Computed values

| Compound | Case | Method | Remark | Net W growth per cycle (100 °C) [atoms/nm²] | Net W growth per cycle (200 °C) [atoms/nm²] | Net W growth per cycle (300 °C) [atoms/nm²] | Net W growth per cycle (400 °C) [atoms/nm²] |
|---|---|---|---|---|---|---|---|
| thermal ALD of W on W(110) from WO2Cl2, then Al(CH3)3 | doses: 10 Pa for 2 s then 100 Pa for 10 s, with 5 s purges | a mean-field microkinetic model on rev-vdW-DF2 (worse than guessing on published processes) | this model missed its lab check; saturation is unsure, as dense layers rebuild the surface; no growth of W, with solid C favoured; that may be false, as this functional puts deposition too far uphill | 0.00 | 0.00 | 0.00 | 0.00 |